A small electron polaron in tri-alpha-PbO2-type ZnTa₂O₆ was studied in DFT-r2SCAN, where its trapping energy equals 0.28 eV, its level below conduction band equals 0.72 eV and its distortion energy equals 0.44 eV.